DFT results

At the r²SCAN+rVV10 level, SrZrO$_{3}$ (perovskite, 8 f.u.) with Sc-for-Zr substitution (×1) and interstitial H (×1) (most stable configuration found, fully relaxed, P1 symmetry, pseudocubic a ≤ b ≤ c) (remark: not checked against measurements; includes local shifts around the defects) shows a polar displacement parallel to a averaged over zirconium sites of 0.007 Å, an average Zr polar off-centering along b of 0.004 Å and a mean Zr polar displacement along the c axis of 0.020 Å.
According to LDA, perovskite BaZrO$_{3}$ with 1 Ba replaced by La and 1 O by N in a supercell of 8 formula units (most stable configuration found, fully relaxed, P1 symmetry, pseudocubic a ≤ b ≤ c) (remark: not checked against measurements; functionals disagree on whether it's polar; includes local shifts around the defects) has a polar displacement parallel to a averaged over zirconium sites of 0.013 Å, an average Zr polar off-centering along b of 0.021 Å and a mean Zr polar displacement along the c axis of 0.001 Å.